First-principles data

According to HSE06, substitutional iridium on the gallium site (IrGa) in cubic GaAs (charge 0, spin 1, about Cs symmetry, nucleus: As with 4 Ga at 2.45 to 2.46 Å, 6.19 Å from the atom with the most spin, mean of 4 alike) (remark: the ground state is unsure; the isotropic part lacks core polarization; in a test radical the isotropic part was over 25% off the all-electron value) has a ⁷⁵As A-tensor principal value closest to zero of 27.2 MHz, a ⁷⁵As principal hyperfine coupling constant of intermediate magnitude of 27.8 MHz and an arsenic-75 hyperfine tensor eigenvalue with the largest absolute value of 37.7 MHz.